1. triclinic AgNi2SeO6 (P1): r2SCAN+U bulk modulus 164 GPa
2. tetragonal Y2MgGe2 (P4/mbm): r2SCAN shear modulus 62 GPa, Young's modulus 147 GPa
3. tetragonal YMnSi (P4/nmm): r2SCAN density 4.93 g/cm³, energy above competing phases -15 meV/atom, cohesive energy 4.68 eV/atom, states at Fermi level 0.38 per eV per atom
4. hexagonal Mg2ZnBN3 (P6_3/mmc): HSE06 calculated band gap 2.08 eV
5. trigonal Cs2PdC2 (P-3m1): r2SCAN net magnetic moment 0.00 μB per atom
6. K2PbO3 (Cmc21): r2SCAN+rVV10 formation energy -1.42 eV per atom
7. tetragonal RbKTe (P4/nmm): HSE06+D3 calculated band gap 2.81 eV
8. stishovite (SiO2) (P42/mnm), temperature: 300, grain: 20, mass of: Si, mass: 103.3: Boltzmann equation in the hybrid HSE06, with Si's mass set to 103.3 mean lattice thermal conductivity at 300 K by the Boltzmann equation in HSE06, with one element's mass changed 62.74 W/(m K), lattice thermal conductivity in its best direction at 300 K by the Boltzmann equation in HSE06, with one element's mass changed 86.81 W/(m K), lattice thermal conductivity in its worst direction at 300 K by the Boltzmann equation in HSE06, with one element's mass changed 50.71 W/(m K), ratio of the best direction's lattice thermal conductivity to the worst's at 300 K by the Boltzmann equation in HSE06, with one element's mass changed 1.71, mean lattice thermal conductivity with one isotope of each element at 300 K by the Boltzmann equation in HSE06, with one element's mass changed 64.97 W/(m K), mean width of the phonons, as a share of their frequency, at 300 K by the Boltzmann equation in HSE06, with one element's mass changed 0.62 %
9. N (P42/mnm), (103) surface: r2SCAN+rVV10 surface energy 0.05 J/m²
10. monoclinic ordered Sr0.5Ca1.5Si (P2_1/m): HSE06 calculated least direct gap 0.78 eV
11. huntite-type CeFe3(BO3)4: r2SCAN+U largest atomic moment 4.03 μB, magnetisation 0.00 T, lead of parallel spins over the best other order -17 meV per magnetic atom
12. orthorhombic ScVP(210) slab (Pnma): r2SCAN surface energy 1.69 J/m²
13. monoclinic Tl2CuAsO4 (P2_1): r2SCAN shear modulus 8 GPa, Young's modulus 21 GPa
14. ScAlO3 perovskite (Pnma): r2SCAN lattice thermal conductivity along a at 300 K by the Boltzmann equation in r2SCAN 11.69 W/(m K), lattice thermal conductivity along b at 300 K by the Boltzmann equation in r2SCAN 10.87 W/(m K), lattice thermal conductivity along c at 300 K by the Boltzmann equation in r2SCAN 12.66 W/(m K), free path beyond which half of the heat is carried at 300 K by the Boltzmann equation in r2SCAN 40.4 nm, mean lattice thermal conductivity with one isotope of each element at 300 K by the Boltzmann equation in r2SCAN 11.77 W/(m K), share of the heat-carrying phonons' scattering that is by four-phonon collisions at 300 K by the Boltzmann equation in r2SCAN 6.5 %
15. tetragonal Sc4TiN5 (I4/mmm): r2SCAN+rVV10 formation energy -2.20 eV per atom
16. BaLaPb (I4/mmm): the Boltzmann equation for a metal (on r2SCAN's electron-phonon coupling, with PBEsol's spin-orbit correction) mean free path of electrons at 300 K in r2SCAN, with any correction for spin-orbit coupling 3.1 nm, phonon-limited resistivity at 300 K 285.95 μΩ cm, resistivity at 300 K of a square wire 8 nm wide in r2SCAN, with any correction for spin-orbit coupling 238.1 μΩ cm, Drude lifetime of the electrons at 300 K in r2SCAN, with any correction for spin-orbit coupling 6.2 fs, ratio of the highest to the lowest resistivity by direction in r2SCAN, with any correction for spin-orbit coupling 18.48, phonon-limited resistivity at 300 K along the best direction in r2SCAN, with any correction for spin-orbit coupling 195.80 μΩ cm
17. Cs3VF8 (P63mc): r2SCAN+U shear modulus 6 GPa, Young's modulus 17 GPa
18. scheelite-type NaTcO4 (I4_1/a): HSE06 calculated least direct gap 4.21 eV
19. stannite-type CuZn2GaS4: r2SCAN+rVV10 lattice thermal conductivity in its best direction at 300 K by the Boltzmann equation in r2SCAN 18.29 W/(m K)
20. tetragonal Ni4Ir (I4/m): r2SCAN shear modulus 106 GPa, Young's modulus 276 GPa
21. Sc2NiS (Cmcm): r2SCAN+rVV10 net magnetic moment 0.00 μB per atom
22. orthorhombic PbNbO3(211) slab (Imma): r2SCAN surface energy 0.61 J/m²
23. hexagonal Ba3In(11-20) slab (P6_3/m): r2SCAN surface energy 0.44 J/m²
24. tetragonal TbFe2Ge2 (I4/mmm): r2SCAN shear modulus 59 GPa, Young's modulus 150 GPa